Simulation summary

| formula | symmetry | functional | result |
|---|---|---|---|
| Eu3(OH)F5 | Cm | r2SCAN | crystal density 6.28 g/cm3; ΔE vs. competing phases 86 meV atom⁻¹; cohesive energy Ec 5.12 eV/atom; density of states at the Fermi level 0.08 per eV per atom |
| lutetium(III) telluride (Lu2Te3) | R-3c, No. 167 | HSE06 | calculated direct gap Eg^dir 2.00 eV |